DFT results

1. wurtzite GaN in P6₃mc, Pt on the Ga site (PtGa), charge +1, spin 1, about Cs symmetry, nucleus: Ga with 4 N at 1.93 to 1.96 Å, 3.18 Å from the atom with the most spin, mean of 2 alike: HSE (remark: the ground state is unsure) quadrupole coupling eQVzz/h of ⁶⁹Ga 9.99 MHz, field-gradient asymmetry η 0.49, net spin on the atom (in its Voronoi cell) 0.009 electrons, net d spin on the atom (in its PAW sphere) 0.006 electrons